DFT results

Within r²SCAN+U, monoclinic TiBaF₅ (C2/c) is found to have an energy above hull of 37 meV/atom and a density of 3.58 g/cm³.